## ZnTi$_{4}$N$_{3}$ (P6$_{3}$/mmc)
r²SCAN, from the Fermi surface results
average unscreened plasma frequency: 3.14 eV

## MgZn3S4 (P3m1)
r2SCAN results
ΔH$_{f}$: -1.14 eV per atom